Calculated properties

Q: What does DFT (r2SCAN) give for monoclinic BaCoN₂Sr (C2/m, No. 12)?
A: The r2SCAN BTE mean free path Λ50 at 50% thermal conductivity accumulation at 300 K is 26.6 nm and the r2SCAN BTE 4ph share of heat-carrying phonon scattering at T = 300 K is 6.0 %.

Task: estimate the HSE06+D3 result for trigonal O₂SeSm₂ (P-3m1, No. 164).
Answer: heat of formation -3.3 eV atom⁻¹

Task: estimate the hybrid DFT (HSE06) result for monoclinic Ba₅Ce₄O₁₅Zr (C2/m, No. 12).
Answer: magnetic moment per atom 0.0 μB/atom

Task: estimate the the bands' velocities (r2SCAN, with PBEsol's spin-orbit correction) result for rhombohedral As₂CdPb₂ (R-3m, No. 166).
Answer: plasma frequency (r2SCAN, with any SOC correction) 3.58 eV